First-principles data

the NaNO3(10-14)/Al2Ge2O7(100) interface was studied in r2SCAN+rVV10 with HSE06 band edges, where its valence-band offset (film minus the substrate) equals 1.30 eV and its conduction-band offset (film minus the substrate) equals 0.770 eV.
Within r2SCAN+rVV10, YbSi2(10-11) deposited on Sb2S3(100) (remark: this method failed a lab check: work of separation) is found to have a work of separation per unit area of 0.584 J m-2.
MnTiO3(01-12) deposited on AlAs(110) was studied in r2SCAN+rVV10, where its work of separation per unit area equals 1.01 J m-2, its shortest interfacial contact distance equals 1.76 Å and its interface dipole barrier equals -2.02 eV.
Within r2SCAN+rVV10 with HSE06 band edges, P21/c Pb2O3(100) on P42/mnm SnO2(100) is found to have a valence-band offset (film minus the substrate) of 1.34 eV and a conduction-band offset (film minus the substrate) of 0.474 eV.
Within r2SCAN+rVV10, I4mm BaSrTi2O6(100) [perovskite (110)] on Fd-3m Ge(110), fit 2 is found to have a work of separation per unit area of 1.13 J m-2, a shortest interfacial contact distance of 1.90 Å and an interface dipole barrier of -1.39 eV.
ZrSi2(010) deposited on BAs(110) was studied in r2SCAN+rVV10, where its shortest interfacial contact distance equals 2.30 Å and its interface dipole barrier equals -1.79 eV.
Within r2SCAN with HSE06 band edges, TiN on InAlP2(110) (remark: this method failed a lab check: a barrier's change between two contacts on one III–V crystal; this method failed a lab check: a barrier's change between two nitrides or other such compounds on Si or Ge) is found to have an n-type Schottky barrier of 0.799 eV and a p-type Schottky barrier of 1.43 eV.
Within r2SCAN+rVV10, Au(111) deposited on B6P(0001), coincidence cell 3 is found to have a shortest interfacial contact distance of 2.10 Å and an interface dipole barrier of 0.0590 eV.
Pt(111) deposited on Bi2O2S(110), coincidence cell 2 was studied in r2SCAN+rVV10, where its shortest interfacial contact distance equals 2.16 Å and its interface dipole barrier equals 1.79 eV.
Within r2SCAN+rVV10 with HSE06 band edges, Pm-3m SrTiO3(110) on P31c Si3N4(10-10) is found to have a valence-band offset (film minus the substrate) of -1.97 eV and a conduction-band offset (film minus the substrate) of -4.78 eV.
Within HSE06 + spin-orbit coupling, Si0.875Ge0.125/Si0.75Ge0.25 on Si(001) is found to have a conduction-band offset (second layer minus the first layer) of 0.0451 eV, a valence-band offset (first layer minus the second layer) of -0.131 eV, a theoretical band gap of the first layer of 1.02 eV and a theoretical band gap of the second layer of 0.935 eV.
the Bi4Ge3O12(110)/rhombohedral LaAlO3(10-14) interface, coincidence cell 2 was studied in r2SCAN+rVV10 with HSE06 band edges, where its valence-band offset (film minus the substrate) equals -0.883 eV and its conduction-band offset (film minus the substrate) equals -1.54 eV.
the Sc(0001)–LiCl(001) interface was studied in r2SCAN+rVV10 (remark: this method failed a lab check: a work of adhesion's change between two substrates), where its interface separation energy equals 0.450 J m-2, its work of adhesion (lesser of the work of separation and twice the metal surface energy) equals 0.452 J m-2 and its Young's contact angle equals 134 degrees.
I4/mcm Fe2B(101) on P-3m1 La2O2Se(01-11) was studied in r2SCAN+rVV10 (remark: this method failed a lab check: work of separation), where its work of separation per unit area equals 1.70 J m-2.
TmTl(110) on HfS2(0001) was studied in r2SCAN+rVV10 with HSE06 band edges (remark: this method failed a lab check: a barrier's change between two metals on one substrate; 4f levels left out), where its n-type Schottky barrier equals 0.239 eV and its p-type Schottky barrier equals 1.61 eV.
the MgO(100)/ZrCl2(0001) interface was studied in r2SCAN+rVV10 with HSE06 band edges, where its valence-band offset (film minus the substrate) equals -1.59 eV and its conduction-band offset (film minus the substrate) equals 3.73 eV.
Within r2SCAN+rVV10, CoSi(100) deposited on BaZnF4(010) (remark: this method failed a lab check: work of separation) is found to have a work of separation per unit area of 0.532 J m-2.
Within r2SCAN+rVV10, Ru(0001) on BaO-ended BaZrO3(001) (cubic perovskite structure) is found to have an interfacial separation of 2.66 Å.
Within r2SCAN+rVV10 with HSE06 band edges, P4/mmm MnPt(001) on F-43m CuBr(100) (remark: this method failed a lab check: a barrier's change between two metals on one substrate) is found to have an n-type Schottky barrier of 1.33 eV and a p-type Schottky barrier of 0.861 eV.
NbP(103) deposited on TiTe2(0001) was studied in r2SCAN+rVV10, where its work of separation per unit area equals 0.501 J m-2, its shortest interfacial contact distance equals 3.00 Å and its ΔΦ (film relative to the substrate) equals 0.00126 eV.
Within r2SCAN+rVV10 with HSE06 band edges, Fd-3m Co3O4(111) on Pmc21 ScAlN2(100) [wurtzite (11-20)] is found to have a valence-band offset (film minus the substrate) of -1.09 eV and a conduction-band offset (film minus the substrate) of -2.10 eV.
Within r2SCAN+rVV10, Ti5Si3(10-11) deposited on Ca3BN3(100) (remark: this method failed a lab check: work of separation) is found to have a work of separation per unit area of 2.28 J m-2.
Al(110) deposited on K2SnCl6(110) was studied in r2SCAN+rVV10 (remark: this method failed a lab check: work of separation), where its work of separation per unit area equals 0.808 J m-2.
the LaYO3(100)/SiS2(010) interface was studied in r2SCAN+rVV10 with HSE06 band edges, where its valence-band offset (film minus the substrate) equals 0.522 eV and its conduction-band offset (film minus the substrate) equals 3.00 eV.